Simulation summary

With DFT-r2SCAN, we obtain for Ni2PdSb (Pmmn, no. 59) a states at the Fermi level per eV per atom of its element (Ni 3d) of 0.77, a states at the Fermi level per eV per atom of its element (Pd 4d) of 0.33, a states at the Fermi level per eV per atom of its element (Sb 5s) of 0.078 and a states at the Fermi level per eV per atom of its element (Sb 5p) of 0.37.
With DFT-r2SCAN, we obtain for TbMgSn (I4/mmm) a states at the Fermi level per eV per atom of its element (Tb 5d) of 0.63, a states at the Fermi level per eV per atom of its element (Sn 5s) of 0.011 and a states at the Fermi level per eV per atom of its element (Sn 5p) of 0.23.